Within rev-vdW-DF2 on r²SCAN+rVV10 geometries, one Ar atom in amorphous SiO2 (at one cell's lowest site, centred 3.56 Å from the nearest atom of the undisturbed glass, closest contact Ar to O 3.56 Å) (remark: not checked against measurements; a learned potential made the glass) is found to have an E_sol (vs. free gas, < 0 if bound) of -0.28 eV.

Within r²SCAN+rVV10 on r²SCAN geometries, an extra Ca atom in fluorosilicate glass (SiOF) with 7% F (charge +2, Fermi level at mid-gap, mean over cells' lowest sites) (remark: not checked against measurements; the glass is a bond-switching model) is found to have an insertion energy relative to bulk Ca of -2.19 eV and a dissolution energy with respect to a free Ca atom of -4.42 eV.

Within r²SCAN+rVV10 on r²SCAN geometries, interstitial Co in amorphous CaMgSi₂O₆ (charge +1, Fermi level at mid-gap, mean over cells' lowest sites) (remark: not checked against measurements; a learned potential made the glass; the glass settled further in some cells) is found to have an insertion energy relative to bulk Co of 1.42 eV and a dissolution energy with respect to a free Co atom of -3.47 eV.

A Mo-for-Ta substitution (MoTa) in tetragonal N3 Ta4 in I4/mmm (an ordered alloy, the lowest of the inequivalent sites, rich limits set by the pure elements or spontaneous vacancies, ignoring other compounds) was studied in PBEsol on r²SCAN geometries (remark: not checked against measurements), where its defect formation energy of dissolved Mo, Ta-rich chemical potentials, bulk Mo reference equals 0.73 eV and its defect formation energy of dissolved Mo, N-rich chemical potentials, bulk Mo reference equals -0.28 eV.